Computed values

With HSE06 on r2SCAN geometries, we obtain for an O atom (bonded to 3 In; to 3 In and 1 Zn without the defect; 3.14 Å from the defect) at an O vacancy holding two H (charge +2; as one H on metal and a hydroxyl; the missing O was bonded to 2 Ga and 1 Zn; nearest metals Ga at 1.9 Å, Ga at 1.9 Å, Zn at 2.6 Å, In at 3.6 Å and Ga at 3.8 Å) in amorphous InGaZnO4 of low density (5.24 g/cm³) (remark: such values missed their lab check; a learned potential made the glass) a NQCC C_Q for ¹⁷O of 4.10 MHz.